Simulation summary

- reaction MoO(PhEt)* → MoO* + PhEt* on Mo(321), PhEt: ethylbenzene: rev-vdW-DF2 (remark: this method missed its lab check) activation energy from the adsorbed reactant 0.74 eV
- the reaction cyclo[C(CH2CH3)(O)CCHCHCH]* → cyclo[C(CH2CH3)(O)CCCHCH]* + H* on Ru(10-15): harmonic transition-state theory on r2SCAN+rVV10//rev-vdW-DF2 (remark: the same calculation in rev-vdW-DF2 missed its lab check on barriers) log10 of the forward rate constant in s⁻¹ at 200 °C 9.5, log10 of the forward rate constant in s⁻¹ at 300 °C 10.2, log10 of the forward rate constant in s⁻¹ at 400 °C 10.7, log10 of the reverse reaction rate per site in s⁻¹ at unit coverages and 300 °C 6.5